Calculated properties

At the r2SCAN meta-GGA level, Mo substituting for vanadium in VFe4AlSi2 [R-3m, rhombohedral] (1 in 4) shows a net spin magnetic moment per cell of 0.999 μ_B and a largest local magnetic moment (spin contribution) of 0.341 μ_B.
At the HSE06+D3 level, a sheet of ZrSnSSe3 [Pm] (2 layers) (remark: doubtful: differences from other cells or methods may come from unequal k-meshes, smearings or other settings) shows a cleavage energy of 0.22 J m⁻².